{"formula": "Mo2WSe6", "sg": "Cm", "case": "at 1.5 GPa", "xc": "rVV10", "remark": "without LO-TO splitting", "highest-frequency Γ mode without LO–TO splitting [1/cm]": 324}